Computed values

compound; symmetry; system; observed; theory; ionization potential [eV]
(1 0 0)-oriented La2PbTe4 surface; I-42d; -; -; r²SCAN; 4.89
(1 0 0)-oriented K3AsSe3 surface; P2_13; -; -; r²SCAN; 4.18
α-Sr3(PO4)2; R-3m; (0001) surface; -; r²SCAN; 4.60
Mg4GeN4; P-1; (111) surface; -; r²SCAN; 4.61
(2 0 -1)-oriented Ta2ThO7 surface; C2/m; -; -; r²SCAN; 7.38
Sb3AsTe6; P21/m; (10-2) surface; -; r²SCAN+D4; 4.74
Sr2LaBiO6; P21/c; (11-3) surface; -; r²SCAN+rVV10; 5.04
(1 0 0)-oriented SnCaSe2 surface; I4_1/amd; -; -; r²SCAN+rVV10; 4.26
(1 1 0)-oriented BiCoTi surface; F-43m; non-spin-polarized; -; r²SCAN+rVV10; 4.37
NaYO2; R-3m; (10-14) surface; -; r²SCAN; 4.62
Ba2TaN3; C2/c; (010) surface; -; r²SCAN; 2.21
(2 1 1)-oriented Ta2MgO6 surface; Pbcn; -; -; r²SCAN; 6.94
(0 1 1)-oriented ThTe2O6 surface; P2_1/c; -; -; r²SCAN; 6.25
(0 1 0)-oriented BeB2C2 surface; Pmmn; -; -; r²SCAN; 3.70
(0 0 1)-oriented delta′-SrSiO3 surface; -; -; -; r²SCAN; 6.19
(1 1 0)-oriented Be26ZnSe27 surface; F-43m; -; -; r²SCAN; 6.23
(2 0 -1)-oriented Ge2SiAs3 surface; C2/m; -; -; r²SCAN+rVV10; 5.26
(1 1 0)-oriented AlKTe2 surface; I4/mcm; -; -; r²SCAN+rVV10; 3.40
(1 1 0)-oriented Sn4AgCs3 surface; Pmmn; -; -; r²SCAN+rVV10; 2.29
(1 1 1)-oriented LaAsO3 surface; P2_1/m; -; -; r²SCAN; 5.60
(0 1 1)-oriented Ba3SiS5 surface; Pnma; -; -; r²SCAN; 4.23
(1 0 0)-oriented Sn2Te5 surface; C2/m; -; -; r²SCAN; 4.80
(1 0 -1)-oriented Ga2CaO4 surface; P2_1; -; -; r²SCAN; 6.77
PbTiO3; Amm2; (100) surface; PbTiO3 (P4mm): ionisation energy = 6.9 eV (valence band maximum relative to vacuum); r²SCAN+rVV10; 5.71